First-principles data

With DFT-r2SCAN, we obtain for tetragonal CuInSiO4 [I-4, No. 82] an ω_max(Γ) without LO-TO splitting of 905 1/cm. With DFT-r2SCAN, we obtain for tetragonal NaBCl4 [I-4, No. 82] an ω_max(Γ) without LO-TO splitting of 656 1/cm. Calculations on hexagonal Li2PdSi3 [P63/mmc, No. 194] with DFT-r2SCAN yield an ω_max(Γ) without LO-TO splitting of 491 1/cm, a wavenumber of the softest optical phonon of 142 1/cm and a root-mean-square vibrational frequency of 264 1/cm. Calculations on rhombohedral SrThO3 (strontium thorate) [R3c, No. 161] with DFT-r2SCAN yield an ω_max(Γ) without LO-TO splitting of 667 1/cm, a differential Raman cross-section per unit volume of the most intense peak between 120 and 400 cm⁻¹ of 46.9 10⁻⁹ per cm and steradian, a differential Raman cross-section per unit volume summed over all non-LO lines between 120 and 400 cm⁻¹ of 213.0 10⁻⁹ per cm and steradian and a Raman area ratio A_peak/A_total (strongest peak within 120–400 cm⁻¹ over full spectrum) of 22 %.